Simulation summary

Formula, Symmetry, System, Functional, Substitutional energy [eV]
K3HWOS4, Pmn21, "S-site P (site 2 of 3), on 1 of 16 sublattice sites", r2SCAN, 2.83